Computed values

When an Au<sub>As</sub> center in As<sub>2</sub>Se<sub>3</sub> (space group C2/m) (Wyckoff position 4i, 3-fold coordinated by Se, average bond length 2.47 Å) is calculated with r²SCAN+rVV10, the QTAIM charge of the Au atom with the defect in the +2 charge state is 0.19 e, the QTAIM charge of the Au atom with the defect in the 0 charge state is 0.16 e and the QTAIM charge of the Au atom with the defect in the -2 charge state is -0.02 e.
When the Sc<sub>Hf</sub>-V<sub>O</sub> associate in monoclinic HfO<sub>2</sub> (charge 0, spin 1/2, on the O site with 3 Hf at a mean 2.08 Å, about C1 symmetry, nucleus: Hf with 6 O at 2.04 to 2.22 Å, 3.43 Å from the atom with the most spin) is calculated with PBEsol on HSE06 geometries, the net spin within the atom's Voronoi cell is 0.202 electrons.
We ran r²SCAN+rVV10 on the band of the antisymmetric C-H stretch of CH3 bonded to N (the higher in wavenumber of 2 such; 5 modes per cell) at the reacting site after the step Mg-O-H* + Hf(NMe2)4 → Mg-O-Hf(NMe2)3* + HNMe2 (earlier: MgCp2 binds at O-H and loses Cp as CpH, then H2O replaces the grafted group's Cp with OH, releasing CpH) on hydroxylated (101) face of α-cristobalite SiO<sub>2</sub> with 4.9 OH nm⁻² present as single silanols (cell area 1.6 nm²) (remark: such values missed their lab check in r2SCAN+rVV10; the product may have lower forms) and found that its intensity-weighted band centre (harmonic) is 3061 cm^-1, its ν<sub>anh</sub> (Morse estimate) is 2931 cm^-1 and its harmonic freq. (deuterated, H → D) is 2266 cm^-1.
When the Si<sub>Hf</sub>-V<sub>O</sub> associate in HfZrO<sub>4</sub> (space group Pc) (O position, neighbour shell 2 Hf + 1 Zr averaging 2.11 Å, spin moment 0 μB at q = 0, 1 μB at q = -1, metastable at q = -1) is calculated with r2SCAN meta-GGA (remark: it has rearranged away from the named sites; from an extrapolated curve; such values missed their lab check), the relaxation energy in charge state -1, from the equilibrium geometry of charge state 0 is 0.73 eV and the S<sub>HR</sub> in charge state -1, from the geometry of charge state 0 is 18.
When a Zn atom (bonded to 4 O; 3.96 Å from the defect) at interstitial H (charge +1; as a hydroxyl; nearest metals In at 2.7 Å, In at 2.8 Å, Zn at 2.8 Å, Zn at 2.8 Å and Ga at 3.1 Å) in amorphous phase of In-Ga-Zn-O with 2:1:3 cation stoichiometry is calculated with LAK on r²SCAN geometries (remark: such values missed their lab check; a learned potential made the glass; includes a lasting rearrangement of the glass), the ⁶⁷Zn NQCC (C_Q) is 17.4 MHz.
When interfacial Ag in the Rh(111)/Ta-TaN(0001) coincidence interface (Ta-terminated TaN, WC structure type) (1.00 nm² of interface per solute atom, surface cell ratio 16:13, relative rotation 13.9°, residual TaN strain 1.5% / 1.5%) is calculated with RPBE (remark: not checked against measurements; an idealized interface, with no sites tried inside the TaN), the lowest segregation energy, referenced to a substitutional site in bulk Rh (negative values favour segregation) is -0.37 eV.
When the etch step (*Ge)2GeH2 → the surface without it + GeH2(g) (GeH2 leaving; once the site has reacted with 1 H2) on dimerized Ge(100)-(2×1) with one terminal Ge-H bond per dimer atom (1.28 nm² surface cell) is calculated with rev-vdW-DF2//r²SCAN+rVV10 (remark: r2SCAN+rVV10 missed its lab check on desorption), the energy change on reaction to the separated products is 3.32 eV.
We ran r2SCAN meta-GGA on Al diffusion along the Σ7 (321)[-111] symmetric tilt grain boundary in bcc Mo (remark: this method missed its lab check) and found that its diffusion barrier of the Al_MoV_Mo pair along [-111] is 1.47 eV, its diffusion barrier of the Al_MoV_Mo pair along [1-45] is 2.13 eV, its E<sub>m</sub>(Al_i) along [-111], interstitial or interstitialcy is 0.39 eV and its E<sub>m</sub>(Al_i) along [1-45], interstitial or interstitialcy is 3.14 eV.
When the reactant complex of the gas-phase reaction Mo(cyclo[CH2CHCHCHCHCHCH])(CO)2 + Si(OH)(NH2)3 → MoH(cyclo[CH2CHCHCHCHCHCH])(OSi(NH2)3)(CO)2 (singlet; second reactant: a molecular model of a silanol on nitride; surface modeled: silicon nitride) is calculated with PW6B95-D3(BJ)//ωB97X-D3(BJ) (remark: not checked against measurements), the enthalpy change from the free reactants at 298 K is -130.2 kJ mol⁻¹.
When Cd on Ga's site next to In on Ga's site in wurtzite GaN (space group P63mc) (charge 0, spin 1/2, about Cs symmetry, nucleus: Ga with 4 N at 1.93 to 1.95 Å, 1.94 Å from the atom with the most spin) is calculated with HSE06 hybrid DFT (remark: the isotropic part lacks core polarization), the ⁶⁹Ga A-tensor eigenvalue of least magnitude is -72.9 MHz, the ⁶⁹Ga principal hyperfine coupling constant (second largest in magnitude) is -74.0 MHz and the ⁶⁹Ga principal hyperfine coupling constant (largest in magnitude) is -76.0 MHz.
We ran r²SCAN with HSE06 band edges on an As<sub>i</sub> center in MgZn<sub>3</sub>Se<sub>4</sub> (space group P-43m) (ordered alloy) (remark: a lower state may be missing; a charge may not be stable) and found that its zero-phonon line energy E<sub>ZPL</sub> for capture of a hole by the defect with charge 0 is 1.67 eV and its E<sub>rel</sub> (h⁺ capture at q = 0) is 1.20 eV.
When Be-substituted ZnO in the layered hexagonal phase, kept flat, with Be at 25% cation-site occupancy (epitaxial constraint: wurtzite-phase (0001), biaxial strain -3%, single quasirandom configuration, Zn<sub>36</sub>Be<sub>12</sub>O<sub>48</sub>) is calculated with r²SCAN+rVV10, the average Bader charge of Zn is 1.29 e, the average Bader charge of Be is 1.75 e and the average Bader charge of O is -1.41 e.
When an O atom (bonded to 2 In and 2 Zn; 3.97 Å from the defect) at an O vacancy with one H 3.8 Å away (charge -1; as H on metal; the missing O was bonded to 3 In and 1 Zn; the metals nearest to the vacant site are Zn at 1.8 Å, In at 1.8 Å, In at 2.2 Å, Zn at 2.9 Å and In at 3.2 Å) in amorphous indium zinc oxide with an atomic In:Zn ratio of 2:1 is calculated with HSE06 on r²SCAN geometries (remark: such values missed their lab check; a learned potential made the glass; it may ionize in a larger cell; metals trap two of the electrons, and in HSE06 such forms are almost never as stable as charge +1; the sign means little, as η is near 1), the ¹⁷O quadrupolar coupling constant C_Q is 3.27 MHz.
We ran PBE0-D3(BJ)/SMD//B3LYP-D4 on H<sub>3</sub>O⁺-mediated Ti–O bond hydrolysis in Ti(OH)F<sub>2</sub>–OTi(OH)<sub>3</sub> (TiO<sub>2</sub> cluster model) in aqueous solution (hydrolysis reaction, 3 additional explicit waters, etchant concentration 1 mol/L) (remark: this method missed its lab check; the change with temperature is unreliable; the metal has fewer neighbors than in many solids, so may react far more easily than its film; the metal may hold too few waters; ωB97M-V's barriers on metals are below measured ones; forms with a further bridge, which can be much lower, were left out) and found that its decadic logarithm of the Eyring–Polanyi rate per bond in s⁻¹ at 80 °C with etchant at 1 mol dm⁻³ is 6.4 and its decadic logarithm of the Eyring–Polanyi rate per bond in s⁻¹ at 160 °C with etchant at 1 mol dm⁻³ is 5.9.
We ran optB86b-vdW on r²SCAN geometries on iridium diffusion by exchange with a vacancy in VN (space group P-6m2) (on the V sublattice, in a pair with one V vacancy) (remark: not checked against measurements) and found that its vacancy–solute binding energy, positive for attraction is 0.78 eV.
When an O atom (bonded to 3 Ga; 2.79 Å from the defect) at an O vacancy holding one H (charge -1; as H on metal; the missing O was bonded to 1 In and 2 Ga; nearest metals Ga at 1.4 Å, Ga at 1.6 Å, In at 2.4 Å, Ga at 2.8 Å and Ga at 3.4 Å) in amorphous indium gallium oxide with an atomic In:Ga ratio of 1:5 is calculated with r2SCAN meta-GGA (remark: not checked against measurements; a learned potential made the glass; metals trap two of the electrons, and in HSE06 such forms are almost never as stable as charge +1; without the cell's charged background, about 0.2 eV higher per unit of positive charge; with the core hole its sign may differ), the initial-state O 1s core-level binding energy shift relative to the O average in the defect-free film is 0.63 eV and the initial-state oxygen 1s core-electron binding energy minus that of the same atom without the defect is -0.04 eV.
When an O vacancy near the Si(001)/nitrided SiO<sub>2</sub> interface (Δz = 0.9 Å into Si from interface 1, site with coordination 2 (all Si)) is calculated with HSE06 hybrid DFT (remark: one site in one model), the total spin moment in charge state -1 is 1 μB, the smallest Si-Si interatomic distance across the vacant site (charge state -1) is 4.45 Å and the largest Hirshfeld-projected spin on any one atom, an Si atom, charge state -1 is 0.55 μB.
We ran HSE06 on r²SCAN geometries on V substituting for Si at the vacancy-type Frank partial dislocation in Si (space group Fd-3m) (Burgers vector 1/3⟨111⟩, line along ⟨110⟩, fault plane (111), core structure: 5/7 ring, with every atom fourfold, one defect per 15.4 Å of line) (remark: the same calculation in r2SCAN missed its lab check) and found that its defect–dislocation interaction energy, attraction counted as positive, Fermi energy 0.17 eV above the valence band edge is 2.34 eV and its defect–dislocation interaction energy, attraction counted as positive, Fermi energy 0.92 eV above the valence band edge is 1.68 eV.
When O diffusion along the coincidence-site-lattice interface between Rh(111) and Al-terminated α-Al<sub>2</sub>O<sub>3</sub>(0001) (coincidence-site match of 3:1 surface cells, θ = 30°, Al<sub>2</sub>O<sub>3</sub> strain -2.2%, -2.2%) is calculated with RPBE (remark: the same calculation in r2SCAN missed its lab check; an idealized interface; some host atoms leave their sites in the lowest form; the cell's two interfaces act on each other across the thin layer), the sum of migration energy along [-101] and any defect formation energy is 0.97 eV and the sum of migration energy along [1-21] and any defect formation energy is 0.97 eV.
We ran ωB97M-V//ωB97X-D3(BJ) on gas-phase Ru(p-cymene)(chd) + CH<sub>3</sub> ⟶ Ru(cyclo[C(C(CH<sub>3</sub>)<sub>2</sub>)CHCHC(CH<sub>3</sub>)CHCH])(chd) + CH<sub>4</sub> (chd: 1,3-cyclohexadiene, cymene: p-cymene) (remark: this method missed its lab check on transition metals' reaction enthalpies) and found that its Δ<sub>r</sub>H(298 K) is -68.3 kJ mol⁻¹, its Gibbs free energy of reaction at 100 °C and 1 bar is -69.5 kJ mol⁻¹, its Gibbs free energy of reaction at 200 °C and 1 bar is -69.4 kJ mol⁻¹, its Gibbs free energy of reaction at 300 °C and 1 bar is -69.2 kJ mol⁻¹ and its Gibbs free energy of reaction at 400 °C and 1 bar is -68.8 kJ mol⁻¹.
When a Mn<sub>Ti</sub> center in rutile TiO<sub>2</sub> (charge +1, spin 2, about C1 symmetry, nucleus: O with 1 Mn at 1.89 Å and 2 Ti at 1.92 to 2.05 Å, 1.89 Å from the atom with the most spin, mean of 4 alike) is calculated with r²SCAN on HSE06 geometries (remark: a lower, rearranged state exists; in a test radical the isotropic part was over 25% off the all-electron value), the ¹⁷O isotropic hyperfine coupling constant is -2.77 MHz and the ¹⁷O dipolar hyperfine coupling T (A∥ = a<sub>iso</sub> + 2T) is 2.89 MHz.
We ran harmonic transition-state theory on r²SCAN+rVV10//rev-vdW-DF2 on the decomposition of surface-bound Si<sub>3</sub>H<sub>8</sub> to surface-bound SiH<sub>3</sub>SiH<sub>2</sub>SiH<sub>2</sub> and H on Si-terminated IrSi(011) (b < a < c) bearing an Si precoverage of 7.6 per nm² (surface cell area 1.57 nm²) (remark: the same calculation in rev-vdW-DF2 missed its lab check on clean surfaces' barriers) and found that its log₁₀ of the forward rate constant k<sub>f</sub> (s⁻¹) at 200 °C is 8.5, its log₁₀ of the forward rate constant k<sub>f</sub> (s⁻¹) at 300 °C is 9.1, its log₁₀ of the forward rate constant k<sub>f</sub> (s⁻¹) at 400 °C is 9.5, its log10(k<sub>rev</sub>/s⁻¹) at 300 °C, per site at unit coverages is -1.0 and its log10 of the probability of reaction per surface impingement from the gas at 300 °C is -2.7.
We ran optB88-vdW on rev-vdW-DF2 geometries on an ordered monolayer of the carboxylic acid C13H26O2 (R-COOH → RCOO* + ½ H2, R = dodecyl) on pristine Ni(111) (3.85 molecules per square nanometre, with 1 in the computational cell) (remark: not checked against measurements; noisy by about 0.05 eV) and found that its work function of the surface without the monolayer is 5.39 eV.
When Ti-doped Si (Fd-3m, 3.12 at.% substitutional Ti, 1.5×10²¹ cm⁻³) (neutral dopants arranged periodically, fixed undoped r2SCAN cell, without spin-orbit interaction) is calculated with HSE06 on r²SCAN geometries (remark: not checked against measurements), the mean position of the second-lowest Ti d resonance in the conduction band with respect to the valence band top is 2.03 eV, the second-lowest Ti d resonant band minimum in the conduction band relative to the VBM is 1.88 eV, the second-lowest Ti d CB-level top, E − E<sub>VBM</sub> is 2.16 eV, the filling of the second-lowest Ti d level in the conduction band is 0.0 % and the Ti weight of the second-lowest Ti d level in the CB is 61 %.